First-principles data

Compound	Symmetry	Theory	Reflectivity at 450 nm [%]	Reflectivity at 550 nm [%]	Reflectivity at 633 nm [%]	Reflectivity at 650 nm [%]
NbPd<sub>2</sub>Pt<sub>4</sub>	No. 12	r²SCAN	66	65	64	64